Calculated properties

We ran transition-state theory on rev-vdW-DF2//r2SCAN+rVV10 on the reaction [C6H6O3P]* + HfCl4 → Cl* + [C6H6O3P]HfCl3* at a full inhibitor layer of phenylphosphonic acid (bound by PhPO3H2 + OH* → PC6H5O3* + H* + H2O; 3.3 per nm²) on a-HfO2 slab with 6.7 surface OH per nm² (supercell area 1.19 nm², p_gas = 10 Pa) (remark: not checked against measurements; from a constrained structure, not a true saddle; in the adsorbed product the ligand only bridges to the surface; one patch of a glass that a learned potential made; the product can fall back, so it assumes a further step that takes 1 s; the top may be a constrained point on the way into the layer; the top of the way in, as none of the reaction's own was located; with estimated vibrations) and found that its log10(r_net / s⁻¹) per site at 150 °C, competing reactions neglected is -1.5, its log10(r_net / s⁻¹) per site at 250 °C, competing reactions neglected is -4.1 and its log10(r_net / s⁻¹) per site at 350 °C, competing reactions neglected is -5.8. We ran transition-state theory on rev-vdW-DF2//r2SCAN+rVV10 on the reaction Ru(cymene)(chd) → Ru(cymene)* + chd* (Ru(cymene)(chd) = (1,3-cyclohexadiene)(p-cymene)ruthenium) at a full inhibitor layer of aniline (bound by aniline → C6H6N* + ½ H2; 4.5 per nm²), less one molecule per cell, on clean (100)-oriented TiN surface (supercell area 1.78 nm², p_gas = 10 Pa) (remark: not checked against measurements; a structure isn't fully relaxed; from a constrained structure, not a true saddle; its electronic state is in doubt; the final products' energy is unknown; the inhibitors move aside, over an unknown barrier; with estimated vibrations) and found that its log10(r_net / s⁻¹) per site at 150 °C, competing reactions neglected is -61.9, its log10(r_net / s⁻¹) per site at 250 °C, competing reactions neglected is -50.6 and its log10(r_net / s⁻¹) per site at 350 °C, competing reactions neglected is -42.8.